Computed values

hexagonal La2O3 in P-3m1, Ge on La's site next to interstitial O, charge -1, on the O site with 4 La at 2.37 to 2.45 Å by r2SCAN -> ⟨q_Bader⟩ over 2 La atoms at 4.7 Å from the defect centre 2.12 e, atoms-in-molecules (AIM) charge of one lanthanum atom 5.0 Å from the defect's center 2.08 e, atoms-in-molecules (AIM) charge of one oxygen atom 5.1 Å from the defect's center -1.33 e, ⟨q_Bader⟩ over 3 La atoms at 6.2 Å from the defect centre 2.08 e